| formula | case | method | remark | thermodynamic transition level ε(+1/0) relative to the Si valence band maximum [eV] |
|---|---|---|---|---|
| O vacancy adjacent to the Si(001)/SiO2 interface in model 2 | 0.2 Å into the amorphous SiO2 from interface 1, at a site bonded to 2 Si | TASK | one site in one model; one charge is only metastable; the same calculation in HSE06 missed its lab check | -2.39 |